one excess In atom in hydrogenated a-SiN at 20 at.% H, charge 0 e, most stable site in each amorphous cell, cell-averaged by r²SCAN (remark: not checked against measurements; the glass is a bond-switching model; the guest binds to a flaw of the glass in some cells) => solution energy (against bulk In) 1.85 eV, solution energy (against a free In atom) -0.55 eV